{"formula": "Ca₃VN₃", "sg": "Cmcm", "case": "Vac_V", "xc": "HSE06", "(3+/2+) thermodynamic transition level above the valence band edge [eV]": 0.47, "(3+/2+) thermodynamic transition level below the conduction band edge [eV]": 1.41}
{"formula": "RbBSe₃", "sg": "P2₁/c", "case": "As_Se, atomic position 4e: 0.44, 0.68, 0.68", "xc": "HSE06", "(+/0) thermodynamic transition level above the valence band edge [eV]": 0.63, "(+/0) thermodynamic transition level below the conduction band edge [eV]": 1.87, "(0/-) thermodynamic transition level above the valence band edge [eV]": 0.99, "(0/-) thermodynamic transition level below the conduction band edge [eV]": 1.51}
{"formula": "Ti₃B₂", "sg": "P4/mbm", "case": "(110) slab, terminated by 2 Ti, with Ti beneath and, on the other side, Ti-terminated, with B beneath", "xc": "r2SCAN", "average surface formation energy [J m-2]": 2.87, "azimuthally averaged mean surface stress (tensile > 0) [N/m]": 3.3}
{"formula": "Ca₃SbBO₃", "sg": "P6₃/mmc", "case": "Tm_Ca, at (0, 0, 0.25) on the 2b Wyckoff position", "xc": "r2SCAN with HSE06 band edges", "remark": "further charges may be stable; 4f levels left out", "(+/0) thermodynamic transition level above the valence band edge [eV]": 2.54, "(+/0) thermodynamic transition level below the conduction band edge [eV]": 0.36}
{"formula": "LaRu₄Sb₁₂", "sg": "Im3̄", "case": "single manganese impurity atom", "xc": "r2SCAN", "remark": "it replaces Ru", "E_sol at the solubility limit [eV]": -0.32, "volume change of the host lattice [Å³ per solute atom]": 5.1, "impurity moment μ_imp [μB]": 3.3}
{"formula": "bixbyite In2O3", "sg": "Ia-3", "case": "F on O's site next to a vacancy of In", "xc": "PBE0", "remark": "the host may rearrange around F_O–v_In(+1)", "E_bind for F_O• + V_In× → (F_O–V_In)• (positive means attraction) [eV]": 0.84}
{"formula": "lanthanum copper oxysulfide (LaCuOS)", "sg": "P4/nmm", "case": "(100) slab, LaCuOS-terminated, with LaCuOS beneath, from the bulk band edges", "xc": "HSE06", "EA [eV]": 1.44}
{"formula": "ScInSe2", "sg": "R3m", "case": "Se on In's site, in the growth that favours it most", "xc": "r2SCAN+rVV10 with HSE06 band edges", "formation energy (E_F = E_g/2) [eV]": 1.45}
{"formula": "ErAgPb", "sg": "P6̄2m", "case": "(101̄0) slab, ErAgPb-terminated, with Ag beneath", "xc": "r2SCAN", "electron work function [eV]": 3.53}
{"formula": "PbIn2S4", "sg": "Pnma", "case": "(001) surface, ending in S over PbS", "xc": "r2SCAN", "scalar surface stress ½ Tr f (positive if tensile) [N/m]": 1.0}
{"formula": "Mg2(BO3)F", "sg": "Pnma", "case": "F vacancy", "xc": "DD-RSH-CAM", "remark": "further charges may be stable", "(+/0) thermodynamic transition level above the valence band edge [eV]": 6.20, "(+/0) thermodynamic transition level below the conduction band edge [eV]": 3.07, "(0/-) thermodynamic transition level above the valence band edge [eV]": 7.05, "(0/-) thermodynamic transition level below the conduction band edge [eV]": 2.22}
{"formula": "Mn₅Si₂.₂₅Ge₀.₇₅", "sg": "P6₃/mcm", "case": "disordered solid solution", "xc": "r2SCAN", "mean magnitude of m_s(Mn) inside atomic spheres [μB]": 2.94, "mean magnitude of m_s(Ge) inside atomic spheres [μB]": 0.16, "mean magnitude of m_s(Si) inside atomic spheres [μB]": 0.17}
{"formula": "magnesium niobate (MgNb₂O₆)", "sg": "P4₂/mnm", "case": "(100) slab, terminated by 3 O, with MgNb₂ beneath, from the bulk band edges", "xc": "HSE06", "EA [eV]": 5.14}
{"formula": "Ca₂Cu₃", "sg": "P3̄m1", "xc": "r2SCAN+rVV10", "monolayer strain on release from the crystal [%]": 0.3, "interlayer d-spacing of the bulk [angstrom]": 8.01, "shortest distance between atoms in adjacent layers [angstrom]": 4.09}
{"formula": "Cu₆TaNbSe₈", "sg": "F4̄3m", "case": "Hᵢ", "xc": "r2SCAN with HSE06 band edges", "(+/0) thermodynamic transition level above the valence band edge [eV]": 0.94, "(+/0) thermodynamic transition level below the conduction band edge [eV]": 1.36, "(0/-) thermodynamic transition level above the valence band edge [eV]": 1.46, "(0/-) thermodynamic transition level below the conduction band edge [eV]": 0.84}
{"formula": "B2 HfPd", "case": "(110) slab, HfPd-terminated, with HfPd beneath", "xc": "r2SCAN", "electron work function [eV]": 3.95}